Calculated properties

When orthorhombic HfS3Sn in Pnma is calculated with HSE06, the computed smallest direct gap is 1.486 eV.

We ran r2SCAN on MgCu2-type BaRh2 and found that its density of states within about 0.4 eV of the Fermi level is 1.270 states/eV per atom.

When monoclinic Se4TaTe4V in P2 is calculated with PBE, the density is 6.765 g/cm³, the mean distance to the nearest neighbour is 2.703 Å, the lattice constant a is 6.239 Å, the lattice constant b is 6.273 Å, the lattice constant c is 6.637 Å and the β of the conventional cell is 90.29 °.

We ran PBE on the tetragonal Cu3Ni2 (110) surface in I4/mmm (slab thickness = 7.0 Å) (remark: doubtful) and found that its density of states within about 0.2 eV of the Fermi level is 1.000 states/eV per atom.

We ran HSE06+D3(BJ) on the monoclinic AsLiSe2 (010) surface in Cc (slab thickness = 5.4 Å) and found that its electron affinity is 4.11 eV.

We ran HSE06@PBE on the tetragonal Al3As2P (100) surface in I-4m2 (slab thickness = 5.9 Å) and found that its computed band gap is 0.96 eV.

When the α-AgGaO2 (11-20) surface (slab thickness = 9.0 Å) is calculated with PBEsol+D3, the ionization potential is 5.26 eV.

We ran PBE on the tetragonal BeO2Zn (110) surface in I-42d (slab thickness = 7.6 Å) and found that its computed band gap is 2.59 eV.